Calculated properties

Nb$_{2}$FePtSn$_{2}$ (I$\bar{4}$2d) (-1.5% (100) biaxial strain) was studied in PET-OMat-S (machine-learned potential), where its lowest Γ-point phonon frequency excluding acoustic modes (imaginary reported as negative) equals 91.25 cm^-1. Within DFT-PBEsol, Na$_{2}$HgSiS$_{4}$ (I$\bar{4}$2m) is found to have a lowest Γ-point phonon frequency excluding acoustic modes (imaginary reported as negative) of 44.78 cm^-1, a ⟨ε$_{∞}$⟩ of 5.062 and a long-wavelength index of refraction (isotropic average) of 2.250. Within PET-OMAD-S (machine-learned potential), Li$_{2}$TlAlSe$_{4}$ (I$\bar{4}$) is found to have a lowest Γ-point phonon frequency excluding acoustic modes (imaginary reported as negative) of 54.38 cm^-1. SbNO (Cc) (-0.5% (001) biaxial strain) was studied in DFT (r2SCAN), where its lowest Γ-point phonon frequency excluding acoustic modes (imaginary reported as negative) equals 133.1 cm^-1, its ⟨ε$_{∞}$⟩ equals 3.916 and its long-wavelength index of refraction (isotropic average) equals 1.979. Within rVV10, Ga$_{2}$PbBr$_{6}$ (R3) (-3% (0001) biaxial strain) is found to have a lowest Γ-point phonon frequency excluding acoustic modes (imaginary reported as negative) of 26.21 cm^-1. Within PET-OMat-S (machine-learned potential), Sc$_{3}$Zr (P4/mmm) is found to have a lowest Γ-point phonon frequency excluding acoustic modes (imaginary reported as negative) of 101.0 cm^-1. Within r2SCAN+D3(BJ), Al$_{2}$GeO$_{5}$ (Cmcm) is found to have a lowest Γ-point phonon frequency excluding acoustic modes (imaginary reported as negative) of 163.4 cm^-1, a ⟨ε$_{∞}$⟩ of 3.171 and a long-wavelength index of refraction (isotropic average) of 1.781. In3Al3NP5 (P3m1) (at 3 GPa) was studied in GFN1-xTB (tight binding), where its lowest Γ-point phonon frequency excluding acoustic modes (imaginary reported as negative) equals 26.10 cm^-1. Within DFT-PBEsol, Ag$_{2}$ZnSn (I$\bar{4}$m2) is found to have a lowest Γ-point phonon frequency excluding acoustic modes (imaginary reported as negative) of 74.66 cm^-1. Within hybrid DFT (HSE06), RhGaS (Pmn2$_{1}$) (+2% strain applied along the [010] axis) is found to have a lowest Γ-point phonon frequency excluding acoustic modes (imaginary reported as negative) of 84.81 cm^-1. Within GFN1-xTB (tight binding), ZrS$_{3}$ (zirconium trisulphide) (P2$_{1}$/m) (uniaxial ε_[010] = +3%, ε$_{⊥}$ = 0) (remark: doubtful: it relaxed to a cell whose proportions differ from the given one's by over 8%) is found to have a lowest Γ-point phonon frequency excluding acoustic modes (imaginary reported as negative) of 76.16 cm^-1. Within optB88-vdW, Sr2ScNbO6 (Fm-3m) is found to have a lowest Γ-point phonon frequency excluding acoustic modes (imaginary reported as negative) of -145.7 cm^-1. Within DFT (r2SCAN), CrB-type YCo (Cmcm) is found to have a lowest Γ-point phonon frequency excluding acoustic modes (imaginary reported as negative) of 92.77 cm^-1. MgSO$_{4}$ (magnesium sulphate) (I$\bar{4}$) was studied in DFT-PBEsol, where its lowest Γ-point phonon frequency excluding acoustic modes (imaginary reported as negative) equals 82.06 cm^-1. Within DFT (r2SCAN), LiCa$_{2}$AgI$_{6}$ (R3) is found to have a lowest Γ-point phonon frequency excluding acoustic modes (imaginary reported as negative) of 35.37 cm^-1, a ⟨ε$_{∞}$⟩ of 3.942, a long-wavelength index of refraction (isotropic average) of 1.985 and an extraordinary minus ordinary refractive index of 0.006. Within DFT-PBEsol, Ca$_{2}$SnO$_{4}$ (dicalcium stannate) (Pbam) (external pressure of 12 GPa) is found to have a lowest Γ-point phonon frequency excluding acoustic modes (imaginary reported as negative) of 110.4 cm^-1, a ⟨ε$_{∞}$⟩ of 4.003 and a long-wavelength index of refraction (isotropic average) of 2.001. ordered HgSe$_{0.5}$Te$_{0.5}$ (P3m1) was studied in BEEF-vdW, where its lowest Γ-point phonon frequency excluding acoustic modes (imaginary reported as negative) equals 13.98 cm^-1. β-vanadia (P2$_{1}$/m) (-2.4% (001) biaxial strain) was studied in r2SCAN+D3(BJ), where its lowest Γ-point phonon frequency excluding acoustic modes (imaginary reported as negative) equals 101.7 cm^-1. CsScSeTe (R3m) was studied in DFT (r2SCAN), where its lowest Γ-point phonon frequency excluding acoustic modes (imaginary reported as negative) equals 54.53 cm^-1, its directionally averaged lattice thermal conductivity κ$_{L}$ at 300 K equals 2.036 W/m-K, its κ$_{ph}$(300 K) perpendicular to the c axis equals 2.347 W/m-K, its lattice contribution to the c-axis thermal conductivity at 300 K equals 1.413 W/m-K and its direction-averaged lattice contribution to the thermal conductivity at 300 K with every element isotopically pure equals 2.048 W/m-K. Within DFT-PBEsol, HfTaCSb (P$\bar{6}$m2) is found to have a lowest Γ-point phonon frequency excluding acoustic modes (imaginary reported as negative) of 65.63 cm^-1, a phonon resistivity ρ$_{ph}$ perpendicular to c at T = 300 K of 19.52 μΩ-cm, a ρ$_{c}$ (phonon-limited, 300 K) of 31.55 μΩ-cm, an electron-phonon coupling constant λ of 0.392 and a mean free path l$_{e}$ of conduction electrons at 300 K of 7.530 nm. Within DFT (r2SCAN), NaC2Se2 (C2/m) is found to have a lowest Γ-point phonon frequency excluding acoustic modes (imaginary reported as negative) of 43.63 cm^-1, a ⟨ε$_{∞}$⟩ of 5.313 and a long-wavelength index of refraction (isotropic average) of 2.305. ScZrGa (I4mm) (on the lattice of ScZrAl) was studied in DFT-PBEsol, where its lowest Γ-point phonon frequency excluding acoustic modes (imaginary reported as negative) equals 142.8 cm^-1. Within DFT (r2SCAN), HfAuGa (F-43m) is found to have a lowest Γ-point phonon frequency excluding acoustic modes (imaginary reported as negative) of 156.5 cm^-1, a directionally averaged lattice thermal conductivity κ$_{L}$ at 300 K of 16.83 W/m-K and a direction-averaged lattice contribution to the thermal conductivity at 300 K with every element isotopically pure of 16.98 W/m-K. Li$_{3}$As (trilithium arsenide) (Pm$\bar{3}$n) was studied in DFT-PBEsol, where its lowest Γ-point phonon frequency excluding acoustic modes (imaginary reported as negative) equals 128.2 cm^-1, its directionally averaged lattice thermal conductivity κ$_{L}$ at 300 K equals 4.530 W/m-K and its direction-averaged lattice contribution to the thermal conductivity at 300 K with every element isotopically pure equals 4.646 W/m-K. Within BEEF-vdW, ordered AlSe$_{0.5}$S$_{0.5}$ (P3m1) is found to have a lowest Γ-point phonon frequency excluding acoustic modes (imaginary reported as negative) of 16.12 cm^-1. tetragonal zircon bismuth orthovanadate (ε$_{biax}$ = +2.25% in the (001) plane, all other strains zero) was studied in DFT (r2SCAN), where its lowest Γ-point phonon frequency excluding acoustic modes (imaginary reported as negative) equals -43.47 cm^-1. Within DFT-PBEsol, BaSc$_{2}$ZnSe$_{5}$ (I4/mcm) is found to have a lowest Γ-point phonon frequency excluding acoustic modes (imaginary reported as negative) of 47.96 cm^-1. hcp Ru (P63/mmc) (-1% uniaxial strain along [1-100]) was studied in EAM (force field), where its lowest Γ-point phonon frequency excluding acoustic modes (imaginary reported as negative) equals 150.0 cm^-1. CsBr2 (C2/m) (on the lattice of FrBr2) was studied in PET-MAD-S 1.6 (machine-learned potential), where its lowest Γ-point phonon frequency excluding acoustic modes (imaginary reported as negative) equals 22.57 cm^-1. Within N12, FrCs$_{3}$Cl$_{4}$ (Cmmm) is found to have a lowest Γ-point phonon frequency excluding acoustic modes (imaginary reported as negative) of 31.40 cm^-1, a ⟨ε$_{∞}$⟩ of 2.342 and a long-wavelength index of refraction (isotropic average) of 1.530. Ba$_{2}$OsBiO$_{6}$ (R$\bar{3}$) was studied in MACE-MPA-0 (machine-learned potential) (remark: not the ground state), where its lowest Γ-point phonon frequency excluding acoustic modes (imaginary reported as negative) equals 47.14 cm^-1. Within DFT (r2SCAN), LaCuSi (P6$_{3}$/mmc) is found to have a lowest Γ-point phonon frequency excluding acoustic modes (imaginary reported as negative) of 81.00 cm^-1.